DFT results

1. LiCaSn (P-6m2, hexagonal): r2SCAN meta-GGA bulk modulus B 35 GPa
2. CsRbAu2 (Fm-3m): DFT (PBE) density ρ 6.44 g/cm^3, energy relative to competing phases 6 meV atom⁻¹, cohesive energy per atom 2.19 eV atom⁻¹
3. Li2WO4-IV (C2/c, monoclinic): HSE06 hybrid DFT theoretical smallest direct band-gap energy Eg,dir 5.38 eV, density ρ 5.99 g/cm^3, energy relative to competing phases 33 meV atom⁻¹
4. Rb3AuTe2 (R-3c, rhombohedral): DFT (PBE) theoretical smallest direct band-gap energy Eg,dir 2.01 eV